Computed values

We ran r²SCAN-D4/SMD//B3LYP-D4 on oxidation of the Si-Si bond of Si(SiH3)3-SiH3 (Si cluster model) by peracetic acid(aq) with HF(aq) (stepwise oxidation mechanism, with 3 additional explicit waters, etchant as a preformed complex at 1 M) (remark: this method missed its lab check) and found that its Gibbs energy barrier at 25 °C (largest rise from the reactants or any minimum reached first) is 97.3 kJ/mol and its log10 of the Eyring rate per bond in s⁻¹ (25 °C, 1 mol/L of preassociated etchant) is -4.2.
We ran PBE0-D3(BJ)/SMD//B3LYP-D4 on the aqueous In–P oxidation reaction between Br2 and the InCl2(H2O)–PH2 molecular cluster model of InP (pathway other than the lowest located, oxidation via two or more elementary steps, 3 additional waters treated explicitly, 1 molar etchant) (remark: this method missed its lab check; rough, as a constrained structure stands in for a saddle; the metal has fewer neighbors than in many solids, so may react far more easily than its film; the metal may hold too few waters; ωB97M-V's barriers on metals are below measured ones) and found that its Gibbs energy barrier at 25 °C (largest rise from the reactants or any minimum reached first) is 21.6 kJ/mol.
When HF-induced splitting of Si(OH)2F-OSi(OH)3 (SiO2 model cluster) at its Si–O bond under aqueous conditions (no extra explicit waters, [etchant] = 1 mol/L, by an associative mechanism) is calculated with ωB97M-V/C-PCM//B3LYP-D4 (remark: this method missed its lab check), the Gibbs energy barrier at 25 °C (largest rise from the reactants or any minimum reached first) is 99.2 kJ/mol and the log10 of the Eyring rate per bond in s⁻¹ (25 °C, 1 mol/L of etchant) is -4.6.
We ran r²SCAN-D4/SMD//B3LYP-D4 on the aqueous cleavage of the Si-Ge bond of SiH2(OH)-GeH3 (a cluster model of SiGe) by F⁻ (3 further explicit waters, etchant at 1 mol/L, associative path) (remark: this method missed its lab check; rough, as its top isn't a saddle; ωB97M-V's barriers for Ge and SiGe are far above those from measured etch rates) and found that its Gibbs energy barrier at 25 °C (largest rise from the reactants or any minimum reached first) is 30.6 kJ/mol and its log10 of the Eyring rate per bond in s⁻¹ (25 °C, 1 mol/L of etchant) is 7.4.
When Si–Si bond rupture on H₂O attack in aqueous medium (silicon represented by the cluster SiH(SiH3)2–SiH3) (associative mechanism in pure water, 6 extra explicit H2O, alternative to the lowest-energy path found) is calculated with ωB97M-V/C-PCM//B3LYP-D4 (remark: this method missed its lab check), the Gibbs energy barrier at 25 °C (largest rise from the reactants or any minimum reached first) is 150.5 kJ/mol.
When the silicon nitride wet-etch step in which two HF molecules cleave the Si-N bond of the model cluster Si(NHSiH3)(NH2)2-NH2 in water (associative mechanism, 3 additional explicit waters, preformed etchant complex at 1 mol/L) is calculated with ωB97M-V/C-PCM//B3LYP-D4 (remark: this method missed its lab check; ωB97M-V's Si-N barriers are far below those from measured etch rates), the Gibbs energy barrier at 25 °C (largest rise from the reactants or any minimum reached first, even off the path) is 48.3 kJ/mol and the log10 of the Eyring rate per bond in s⁻¹ (25 °C, 1 mol/L of preassociated etchant) is 4.3.
When the wet-etch step in which aqueous HF2⁻ breaks the Hf-O bond of the HfO2 cluster model Hf(OH)3-OHf(OH)3 (6 additional explicit H₂O, etchant at 1 mol L⁻¹, path starting with binding of the new group at the metal center) is calculated with r²SCAN-D4/SMD//B3LYP-D4 (remark: this method missed its lab check; the metal has fewer neighbors than in many solids, so may react far more easily than its film; the metal may hold too few waters; ωB97M-V's barriers on metals are below measured ones; forms with a further bridge, which can be much lower, were left out), the Gibbs energy barrier at 25 °C (largest rise from the reactants or any minimum reached first) is 52.2 kJ/mol and the log10 of the Eyring rate per bond in s⁻¹ (25 °C, 1 mol/L of etchant) is 3.6.
We ran LC-ωPBE-D3(BJ)/SMD//B3LYP-D4 on Ge(OH)3-SiH3 + NH4⁺/F⁻ (aqueous Ge–Si cleavage, SiGe cluster model) (associative mechanism, 3 additional explicit waters, preformed etchant complex at 1 mol/L) (remark: this method missed its lab check; ωB97M-V's barriers for Ge and SiGe are far above those from measured etch rates) and found that its Gibbs energy barrier at 25 °C (largest rise from the reactants or any minimum reached first) is 165.1 kJ/mol and its log10 of the Eyring rate per bond in s⁻¹ (25 °C, 1 mol/L of preassociated etchant) is -16.1.